Calculated properties

- Cs2Ta2Te3S3 in C2, #5: r²SCAN+rVV10 weighted surface energy γ̄ (Wulff shape) 0.22 J m-2, fraction of the Wulff shape covered by the predominant {hkl} family 17 %, particle flatness (Wulff model) 1.05, elongation of the Wulff shape 1.23, equilibrium morphology sphericity 0.94, nanoparticle formation energy (size 5 nm) -0.967 eV atom⁻¹
- ScPdB3 in P-6m2, #187: DFT-PBEsol total magnetic moment per atom 0.00 μB/atom
- Cs6Rb8Si4Te3F24 in R-3m, #166: hybrid DFT (HSE06) calculated E_g (direct) 3.38 eV, calculated E_g^SOC 2.97 eV
- RbAcTa2O7 in P4/mmm: DFT (r2SCAN) volumetric mass density 7.58 g/cm3, E_compound − E_competing phases 6 meV atom⁻¹, E_coh per atom 6.86 eV atom⁻¹